Computed values

Task: estimate the r²SCAN+rVV10 result for RuSi(100) (P213) covered by Co2Si(001) (Pnma) (remark: this method failed a lab check: work of separation).
Answer: work of separation 3.90 J/m²